MACE-MPA-0 (machine-learned potential) predicts that CaZr2Pb2 (P4/nmm) has a bulk elastic modulus of 52 GPa. GGA-PBE gives BaSr2Sn3O9 (P4/mmm) a volume per atom of 14.5 Å³ per atom.